First-principles data

| compound | space group | system | theory | specific surface energy [J/m2] |
|---|---|---|---|---|
| orthorhombic SrAu₂SnS₄ | I222, #23 | (100) facet, 9.7 Å thick film | SevenNet-l3i5 (machine-learned potential) | 0.33 |